## amorphous SiO2 with 4.1 OH per nm², H2 adsorbed on a full inhibitor layer of HCOOH (bound by HCOOH + OH* → CHO2* + H2O; 4.1 per nm²), 1.45 nm² cell
r2SCAN+rVV10 results
remark: one patch of a glass that a learned potential made; the slab has a lower form
change in the cell's dipole moment on adsorption (positive if its positive end points outward): -0.06 e Å
ZPE correction to the adsorption energy: 0.05 eV
ΔS_ads (harmonic, 250 °C, 1 bar): -71 J/(mol K)